[HSE06 hybrid DFT] 4H-SiC in P63mc, Ge on Si's site next to a vacancy of C, 4H polytype, charge -1, spin 1/2, on the hexagonal site of C and the hexagonal site of Si, about C1 symmetry, nucleus: Si with 4 C at 1.88 to 1.90 Å, 3.09 Å from the atom with the most spin (remark: the isotropic part lacks core polarization): isotropic ²⁹Si hyperfine coupling a = -32.2 MHz, axial ²⁹Si hyperfine coupling b (A∥ = a + 2b) = -3.10 MHz
[DD-PBE0 on HSE06 geometries] diamond cubic Si, manganese interstitial (Mn_i), charge +1, spin 2, about C3v symmetry, nucleus: Si with 4 Si at 2.35 to 2.36 Å, 4.53 Å from the atom with the most spin, mean of 6 alike (remark: the isotropic part lacks core polarization): isotropic ²⁹Si hyperfine coupling a = -2.49 MHz, axial ²⁹Si hyperfine coupling b (A∥ = a + 2b) = -0.29 MHz
[HSE06 hybrid DFT] β-Si3N4 in P63/m, no. 176, silicon-site manganese (Mn_Si), charge -1, spin 2, about Cs symmetry, nucleus: Si with 4 N at 1.69 to 1.75 Å, 3.1 Å from the atom with the most spin, mean of 2 alike (remark: the isotropic part lacks core polarization): isotropic ²⁹Si hyperfine coupling a = -5.14 MHz, axial ²⁹Si hyperfine coupling b (A∥ = a + 2b) = -0.65 MHz
[DD-PBE0 on HSE06 geometries] alpha-quartz SiO2, vacancy on the oxygen sublattice (V_O), charge -1, spin 1/2, about C1 symmetry, nucleus: Si with 3 O at 1.67 to 1.70 Å and 1 Si at 2.43 Å, with the most spin (remark: a lower, rearranged state exists; the isotropic part lacks core polarization): isotropic ²⁹Si hyperfine coupling a = -675 MHz, axial ²⁹Si hyperfine coupling b (A∥ = a + 2b) = -33.0 MHz